According to r²SCAN+rVV10, Ge5Nb12SiTe24 in P-1, #2 has a volume of 26.5 Å³/atom.
According to r²SCAN, Mg2Ni6C in Fm-3m, #225 has a formation energy of -0.18 eV/atom.
At the an optimally tuned hybrid (PBE-based, with a spin-orbit correction) level, orthorhombic antiperovskite Sr3SiO shows a computed excess of the least direct gap over the band gap, by the optimally tuned hybrid of 0.00 eV.
At the r²SCANh level, Sc6Nb2C7 in Fm-3m, #225 shows a volume of 12.9 Å³/atom.
At the r²SCAN level, the (331) surface of ScRu2Ga in Fm-3m shows a work function of 3.92 eV.
According to r²SCAN+rVV10, GaAlSe3 in Cc, #9 has a volume of 24.8 Å³/atom.
At the DD-r²SCANH with spin-orbit coupling level, Ge2Si3 in P41212, #92 shows a computed band gap of 1.84 eV.
According to r²SCAN, InAl2Cl7 in C2 has a volume of 30.6 Å³/atom.